When Co₃CuO [#221] is calculated with LDA+U, the DOS within ~0.4 eV of E_F is 0.584 states/eV per atom, the spin polarization near the Fermi level is -78.64 % and the largest atomic spin magnetic moment is 1.449 Bohr magnetons.
We ran hybrid DFT (HSE06) on FePbO₃ [#148] (remark: doubtful: the run may have ended in a false, metastable or unconverged electronic or spin state) and found that its net magnetization is 0.4 μB/atom.
When Bi substituting for Ti in Ti2AlC MAX phase [P63/mmc] (1 in 16) is calculated with r²SCAN+SOC, the DOS within ~0.4 eV of E_F is 0.390 states/eV per atom.
When a (110)-oriented Sc₅FeZn₄ surface [#123] (thickness t = 6.8 Å) is calculated with DFT (PBEsol), the DOS within ~0.2 eV of E_F is 1.069 states/eV per atom, the spin polarization near the Fermi level is -14.86 % and the largest atomic spin magnetic moment is 1.250 Bohr magnetons.
When a (112̄0)-oriented Sn₂Ge₃SeTe₄ surface [#160] (thickness t = 8.7 Å) is calculated with DFT (r2SCAN), the E_vac − E_VBM is 5.0 eV.
When CaTi₂Ir₂ [#139] is calculated with r²SCAN+SOC, the theoretical energy band gap is 0.0 eV.
When a tellurium dopant on a phosphorus site (next to 2 P and 2 W) in WP₄ [#15] (1-in-24 replacement) is calculated with mBEEF (remark: doubtful: it includes the strain energy of another functional's geometry), the ΔE_sub is 2.3 eV.
We ran MS-B86bl on a silver dopant on a zinc site in Pt₂ZnGa₂ [#164] (1-in-6 replacement) (remark: doubtful: it includes the strain energy of another functional's geometry) and found that its ΔE_sub is 1.1 eV.
We ran DFT (r2SCAN) on TaTiW₂Mo₂ [#139] and found that its compression modulus is 247 GPa.
When MgScZr2C [P4/mmm] is calculated with DFT (PBEsol), the DOS within ~0.4 eV of E_F is 0.730 states/eV per atom.
When ZrMn₄In [#216] is calculated with DFT (PBEsol), the DOS within ~0.4 eV of E_F is 1.269 states/eV per atom, the spin polarization near the Fermi level is 28.20 % and the largest atomic spin magnetic moment is 0.583 Bohr magnetons.
We ran r²SCAN+SOC on a (110)-oriented Ta₅Cu surface [#12] (thickness t = 12.8 Å) and found that its E_vac − E_F is 3.9 eV.
We ran vdW-DF2 on Mo2VSe6 [Cm] and found that its DOS within ~0.4 eV of E_F is 0.432 states/eV per atom.
We ran HSE06+D3(BJ) on a two-dimensional crystal of TaNi₂Te₂ [#62] (1-layer) (remark: doubtful) and found that its E_vac − E_F is 4.5 eV.
We ran hybrid DFT (HSE06) on the (101) surface of TaRu5Si4 [P4/mmm] (8.6 Å film) (remark: doubtful: it includes the strain energy of another functional's geometry) and found that its γ_surf is 2.8 J/m2.
When Y₂AgCu₄Ga₃ [#21] is calculated with DFT (r2SCAN), the DOS within ~0.4 eV of E_F is 0.503 states/eV per atom.
We ran DFT (PBEsol) on the (010) surface of TaNbMo2 [Cmm2] (9.2 Å film) and found that its DOS within ~0.2 eV of E_F is 0.862 states/eV per atom.
When a neutral missing palladium atom (site 4 of 4) in Y₂TaPd₉ [#123] (24-atom supercell, elemental reference states) is calculated with DFT (r2SCAN), the E_f is 2.2 eV.
When a bismuth dopant on a cadmium site in Cu₂CdSiS₂Se₂ [#5] (1-in-4 replacement) is calculated with DFT (PBEsol), the ΔE_sub is 1.9 eV.
We ran DFT (r2SCAN) on Cr substituting for Fe in D019 Fe3Ga [P63/mmc] (1 in 18) (remark: doubtful) and found that its DOS within ~0.4 eV of E_F is 0.605 states/eV per atom, its spin polarization near the Fermi level is -38.27 %, its total spin magnetic moment of the cell is 39.44 Bohr magnetons and its largest atomic spin magnetic moment is 3.123 Bohr magnetons.
We ran DFT (r2SCAN) on a neutral B interstitial in Ag2Zn3Al2 [C2/m] (28-atom cell) and found that its DOS within ~0.4 eV of E_F is 0.296 states/eV per atom.
When the (100) surface of IrGeP [Pmn21] (10.1 Å film) is calculated with GAM, the theoretical energy band gap is 0.0 eV.
We ran MACE-MPA-0 (machine-learned potential) on Nb₄AlSiC₂ [#187] and found that its C44 is 115.5 GPa, its polycrystalline Poisson's ratio ν (Hill average) is 0.282, its isotropic aggregate V_P is 6.694 km/s, its aggregate shear-wave velocity V_S is 3.690 km/s and its elastic-constant Debye temperature T_D is 503.7 K.
When a (110)-oriented Ti₂MoSb surface [#123] (thickness t = 4.8 Å) is calculated with optB88-vdW (remark: doubtful: it includes the strain energy of another functional's geometry), the γ_surf is 1.1 J/m2.